Calculated properties

compound; system; method; remark; result
N occupying the oxygen site in a-InGaZnO4; at an O site originally bonded to Ga at 1.93 Å, Zn at 1.95 Å, Ga at 1.97 Å; HSE06 (relaxed in HSE06); "a learned potential made the glass; not checked against measurements, and a related check on crystals missed; one site in one model"; "(0/-) acceptor level below the conduction band 0.35 eV; acceptor ionization energy (0/-) 2.38 eV"
interstitial H in amorphous In-Ga-Zn oxide (In:Ga:Zn = 2:1:3); 162-atom sample no. 1; r²SCAN; "a learned potential made the glass; not checked against measurements; the RPA puts such levels lower in energy"; "+1/-1 charge-state transition level measured downward from the CBM (each charge at its preferred site, non-hydride configurations excluded at -1) -1.24 eV; depth of the thermodynamic transition level ε(+1/-1) below the CBM, using the most stable site for each charge -1.22 eV"